Simulation summary

Q: What does r2SCAN+rVV10 give for a free-standing (011) film of 16 cation layers cut from polar orthorhombic (Pca21) ZrO2 (polar axis c, bare, faces named by its polarization as cut) (remark: this method missed its lab check; the film left that phase as it relaxed, and what it became depends on the search)?
A: The percentage change from bulk in the separation of cation layers 7 and 8 (labelled from the positively polarised face) is -20.9 %, the percentage change from bulk in the separation of cation layers 8 and 9 (labelled from the positively polarised face) is 25.2 %, the percentage change from bulk in the separation of cation layers 9 and 10 (labelled from the positively polarised face) is -21.0 %, the percentage change from bulk in the separation of cation layers 10 and 11 (labelled from the positively polarised face) is 26.8 %, the percentage change from bulk in the separation of cation layers 11 and 12 (labelled from the positively polarised face) is -22.8 % and the percentage change from bulk in the separation of cation layers 12 and 13 (labelled from the positively polarised face) is 30.5 %.

Task: estimate the r2SCAN+rVV10 result for a free-standing Hf₀.₅Zr₀.₅O₂ slab (parent phase: tetragonal P42/nmc, orientation: (110), cation layers: 12) (indexed on a 3.6 × 3.6 × 5.2 Å cell, Hf and Zr in alternate planes, bare) (remark: this method missed its lab check; it may have no barrier to the lower form; only metastable).
Answer: interlayer relaxation between cation layers 7 and 8 relative to the bulk (numbered from the surface with the higher vacuum level) 0.2 %, interlayer relaxation between cation layers 8 and 9 relative to the bulk (numbered from the surface with the higher vacuum level) 1.4 %, interlayer relaxation between cation layers 9 and 10 relative to the bulk (numbered from the surface with the higher vacuum level) 2.0 %, interlayer relaxation between cation layers 10 and 11 relative to the bulk (numbered from the surface with the higher vacuum level) 4.8 % and interlayer relaxation between cation layers 11 and 12 relative to the bulk (numbered from the surface with the higher vacuum level) 5.2 %